Computed values

BaTi2Te4 [C2/m]
functional: DFT (r2SCAN)
compression modulus: 28 GPa

ZnO [P63/mmc, No. 194]
functional: DFT (r2SCAN)
calculated band gap: 1.45 eV
observed: ZnO (P63mc): band gap = 3.3 eV (298 K)

Li5Mn7O16 [P2/m], double counting: following, bands: pbesol, kelvin: 600
functional: PBEsol+DMFT at 600 K, paramagnetic
DMFT band gap in the paramagnetic phase: 1.0 eV
maximum single-axis long-lived local moment of the paramagnetic phase from DMFT: 3.87 μ_B
largest equal-time local moment along one axis in DMFT: 3.96 μ_B

KAl2TaO6 [C2/m, No. 12]
functional: hybrid DFT (HSE06)
calculated minimum direct band gap: 4.55 eV

K3TiMn2Sb3Te [Cm, No. 8]
functional: r2SCAN+rVV10
highest magnetic moment on any atom: 4.28 μ_B
saturation magnetic polarisation Js: 0.00 T
energy of the lowest non-ferromagnetic order relative to the ferromagnetic state: -19 meV per magnetic atom

SrCd2Te2O7 [C2]
functional: DFT (r2SCAN)
formation energy from the elements: -1.53 eV per atom

MnAlSi2 [Pnma, No. 62]
functional: DFT (r2SCAN)
magnetization M: 0.00 μB per atom

CsScGeSe4 [I-4, No. 82]
functional: hybrid DFT (HSE06)
calculated minimum direct band gap: 3.25 eV

CoMnGaCrN4 [Amm2, No. 38]
functional: DFT (r2SCAN)
formation energy from the elements: -0.33 eV per atom

Cs3(TeO3)I [P3, No. 143]
functional: DFT (r2SCAN)
formation energy from the elements: -1.61 eV per atom

CrFeAl [P4/nmm, No. 129]
functional: DFT (r2SCAN)
G: 89 GPa
E: 216 GPa

LuOsPd [Pnma]
functional: DFT (r2SCAN)
calculated band gap: 0.00 eV

Ti3Mo [R-3m, No. 166]
functional: DFT (r2SCAN)
highest magnetic moment on any atom: 1.03 μ_B
saturation magnetic polarisation Js: 0.40 T
spin polarization ratio at the Fermi energy (absolute value): 53 %
energy of the lowest non-ferromagnetic order relative to the ferromagnetic state: 86 meV per magnetic atom

Bi2Te3 [C2/m]
functional: r2SCAN+rVV10
magnetization M: 0.00 μB per atom

Ta3Te [P21/m, No. 11]
functional: DFT (r2SCAN)
G: 15 GPa
E: 41 GPa

TiMn2GaC2 [P63/mmc, No. 194]
functional: DFT-PBEsol
formation energy from the elements: -0.44 eV per atom

Ti2SnO5 [P21/c, No. 14]
functional: r2SCAN+rVV10
formation energy from the elements: -2.84 eV per atom

Sr2LaTaO6 [P21, No. 4]
functional: DFT (r2SCAN)
formation energy from the elements: -3.38 eV per atom

Mg2V3S5 [C2/m, No. 12]
functional: DFT (r2SCAN)
compression modulus: 91 GPa

CrRu3 [P63/mmc]
functional: DFT (r2SCAN)
compression modulus: 243 GPa

TlYbZnCl7 [P-1, No. 2]
functional: DFT (r2SCAN)
volume: 29.6 Å³ per atom

Ba2Fe2O5 [Ama2, No. 40]
functional: hybrid DFT (HSE06)
calculated minimum direct band gap: 3.02 eV
calculated energy gap including spin-orbit interaction: 3.01 eV

Hf2Se5 [P21/m, No. 11]
functional: r2SCAN+rVV10
volumetric mass density: 7.30 g/cm³
decomposition energy (negative if stable): 2 meV atom⁻¹
cohesive energy: 5.17 eV per atom

NiCr2ZrO6 [Ibca, No. 73]
functional: r2SCAN+U
magnetization M: 0.40 μB per atom